DFT results

Formula & Theory & Remark & Mo_Ir–V_Ir pair migration barrier [eV] \\
\hline
Mo migration in bulk Ir & GGA-PBEsol & the same calculation in r2SCAN missed its lab check & 3.12 \\